{"compound": "TaMo₁₅", "space_group": "Pm3̄m, No. 221", "system": "neutral interstitial H atom, 32-atom simulation cell, Ta-rich chemical potentials", "method": "MACE-MPA-0 (machine-learned potential)", "E_form [eV]": 0.45}
{"compound": "Mo₂IrRh", "space_group": "Pmm2, No. 25", "system": "neutral Mo-site vacancy (site 2 of 2), vs. pure elements, 32 atoms/cell", "method": "vdW-DF-C09", "remark": "doubtful: it includes the strain energy of another functional's geometry", "E_form [eV]": 3.54}